| Compound | Space group | Case | Method | Longitudinal modulus, as AMSET was given it [GPa] |
|---|---|---|---|---|
| Be3N2 | P63/mmc | temperature: 300, bands: hse06, carriers: electrons, doping: 19 | strained cells' stresses (r2SCAN+rVV10) | 478 |
| digallium pentatelluride | Cmc2₁ | temperature: 600, bands: hse06, carriers: holes, doping: 19 | strained cells' stresses (r2SCAN+rVV10) | 37 |
| aluminum antimonide | P6₃mc | - | strained cells' stresses (r2SCAN) | 99 |
| CsBiUO₆ | Imma | temperature: 900, bands: hse06, carriers: electrons, doping: 19 | strained cells' stresses (r2SCAN) | 144 |
| Te₇S₂ | C2 | temperature: 300, bands: hse06, carriers: electrons, doping: 19 | strained cells' stresses (r2SCAN+rVV10) | 41 |
| TlCuZrS₃ | Cmcm | temperature: 900, bands: hse06, carriers: electrons, doping: 19 | strained cells' stresses (r2SCAN) | 82 |
| Sr₃LuBi₃ | Pnma | - | strained cells' stresses (r2SCAN+rVV10) | 57 |
| tin tungstate | Pnna | - | strained cells' stresses (r2SCAN) | 140 |
| ordered GeTe₀.₈Se₀.₂ | R3m | temperature: 600, bands: hse06, carriers: electrons, doping: 19 | strained cells' stresses (r2SCAN+rVV10) | 69 |
| LiTl₂ZnScTe₄ | R3m | temperature: 600, bands: hse06, carriers: holes, doping: 19 | strained cells' stresses (r2SCAN) | 55 |
| Ca₃AlSb₃ | Pnma | - | strained cells' stresses (r2SCAN+rVV10) | 80 |
| Ru₂HfSi | Fm3̄m | temperature: 900, bands: hse06, carriers: holes, doping: 19 | strained cells' stresses (r2SCAN) | 409 |
| BiSbTe4 | Cm | temperature: 600, bands: hse06, carriers: electrons, doping: 19 | strained cells' stresses (r2SCAN+rVV10) | 39 |
| ScAsTe₃ | C2/m | temperature: 600, bands: hse06, carriers: holes, doping: 19 | strained cells' stresses (r2SCAN+rVV10) | 52 |
| HgAsP | P4₁2₁2 | temperature: 600, bands: hse06, carriers: holes, doping: 19 | strained cells' stresses (r2SCAN+rVV10) | 92 |
| NaAgIn₂Se₄ | R3̄m | temperature: 600, bands: hse06, carriers: holes, doping: 19 | strained cells' stresses (r2SCAN) | 81 |
| Bi₄CuSnIr₇Se₁₁ | R3 | temperature: 600, bands: hse06, carriers: electrons, doping: 19 | strained cells' stresses (r2SCAN+rVV10) | 227 |
| Sc₃InS₆ | R3 | - | strained cells' stresses (r2SCAN) | 132 |
| AgCuSiTe₃ | Cc | temperature: 600, bands: hse06, carriers: holes, doping: 19 | strained cells' stresses (r2SCAN) | 79 |
| Zr10Co5Ir4CuSn2Bi8 | P-4 | temperature: 900, bands: hse06, carriers: electrons, doping: 19 | strained cells' stresses (r2SCAN) | 219 |
| AgAuSb₂Te₂ | Cc | temperature: 300, bands: hse06, carriers: holes, doping: 19 | strained cells' stresses (r2SCAN+rVV10) | 63 |
| Rb4Zn6Ga4SnSb12 | I-43m | temperature: 600, bands: hse06, carriers: holes, doping: 19 | strained cells' stresses (r2SCAN) | 48 |
| Sn2TeSe | P21 | temperature: 600, bands: hse06, carriers: electrons, doping: 19 | strained cells' stresses (r2SCAN+rVV10) | 50 |
| ZnGaAlGeN₄ | I4̄ | temperature: 600, bands: hse06, carriers: holes, doping: 21 | strained cells' stresses (r2SCAN) | 349 |